Li2MoO4 [P-42m]
functional: r2SCAN
energy of formation: -2.25 eV per atom
measured: Li2MoO4 (hexagonal, R-3): formation enthalpy -1521 kJ/mol

anhydrite II (CaSO4)
functional: PBEsol
theoretical least direct gap: 6.58 eV

TiMnAs [Pnma]
functional: r²SCAN, from the Fermi surface
mean plasma frequency: 1.84 eV

BiRhTe [P213]
functional: r2SCAN
energy of formation: -0.42 eV per atom

Ca2(CN2)F2 [P-3m1]
functional: HSE06
volume: 14.3 Å³ per atom

MgF6 [I4/mmm]
functional: r2SCAN
volume: 14.4 Å³ per atom

(HF)(NF3) [P21]
functional: the Bethe-Salpeter equation for an X-ray absorption spectrum (on r²SCAN's bands)
cross-section at the first peak of the N K edge by the Bethe-Salpeter equation: 25.493 Mb

CaLuNi2P2 [P63/mmc]
functional: r2SCAN
share of sunlight that a flat surface absorbs: 50 %
plasmonic quality −ε1/ε2 at 800 nm: 0.00
reflectance at 800 nm: 49 %
transmittance of daylight through a film 10 nm thick: 37 %
contrast of the reflectance between polarisations at 800 nm: 24 points

Li5Al6H2F2 [P-3m1]
functional: r²SCAN+rVV10
volume: 11.8 Å³ per atom

β-CdC2O4
functional: r2SCAN
density: 4.03 g/cm³
energy above competing phases: 86 meV/atom
cohesive energy: 5.23 eV/atom

TaO2(ClO2) [P21]
functional: HSE06
theoretical band gap: 3.76 eV

Sc2InTi2N3 [P3m1]
functional: PBEsol
density: 5.64 g/cm³
states at Fermi level: 0.54 per eV per atom

Mg3CuZn5 [P63/mcm]
functional: r2SCAN
energy of formation: -0.18 eV per atom

ordered Ga0.5Al0.5Cl3 [P312]
functional: HSE06
theoretical band gap: 5.16 eV

Tb2W2C3 [C2/m]
functional: r2SCAN
volume: 14.9 Å³ per atom

TbFe2C2 [I4/mmm]
functional: r2SCAN
density: 8.74 g/cm³
energy above competing phases: 159 meV/atom
states at Fermi level: 0.45 per eV per atom